First-principles data

Compound; Case; Theory; Remark; Result
OH-terminated α-cristobalite SiO₂(101) with 4.9 OH nm⁻² as single silanols; "reaction O-GaMe2* + tBuOH → O-GaMe(OtBu)* + CH4 (co-reactant's ligand exchange; following O-H* + GaMe3 → O-GaMe2* + CH4; the grafted Ga is bonded to one O and one OH of the surface), 1.63 nm² supercell"; RPBE//r2SCAN+rVV10; r2SCAN+rVV10 missed its lab check on barriers; "energy barrier relative to the adsorbed reactants 1.21 eV; barrier height measured from the separated reactants 0.99 eV; backward activation energy from the adsorbed product complex 1.40 eV"
H-terminated Ge(110) (one H per surface Ge atom); "etch step (*Ge)(*GeH)GeCl2 + HCl(g) → (*Ge)GeCl3 + *GeH2 (HCl breaking the Ge-Ge chain bond; once the site has reacted with 1 HCl), 1.36 nm² surface cell"; RPBE//r2SCAN+rVV10; "r2SCAN+rVV10 missed its lab check on barriers; a higher saddle may lie on the way; other bonds change too; the saddle covers only a later part of the step"; "activation barrier relative to the adsorbed reactants 0.84 eV; energy of the transition state with respect to the infinitely separated reactants 0.82 eV"
H-terminated Si(110) (one H per surface Si atom); "etch step (*Si)(*SiH)Si(OH)2 + H2O(g) → (*Si)Si(OH)3 + *SiH2 (H2O breaking the Si-Si chain bond; once the site has reacted with 1 H2O), 1.25 nm² surface cell"; HSE06-D3(BJ)//r2SCAN+rVV10 with a CCSD(T) cluster correction; r2SCAN+rVV10 missed its lab check on barriers; "activation barrier relative to the adsorbed reactants 1.91 eV; energy of the transition state with respect to the infinitely separated reactants 1.49 eV; reverse activation barrier 1.90 eV"
(0001)-oriented beta-Si₃N₄ with surface concentrations of 6.0 NH₂/nm2 and 6.0 NH/nm2; "reaction N-SiH2(NHtBu)* + H → N-SiH2* + tBuNH2 (ligand's removal by a hydrogen atom; following N-H* + SiH2(NHtBu)2 → N-SiH2(NHtBu)* + tBuNH2; the grafted Si is bonded to one NH of the surface), 1.50 nm² supercell"; rev-vdW-DF2//r2SCAN+rVV10; "not checked against measurements; the saddle covers only part of the step"; "energy barrier relative to the adsorbed reactants 0.26 eV; barrier height measured from the separated reactants 0.11 eV; backward activation energy from the adsorbed product complex 0.35 eV"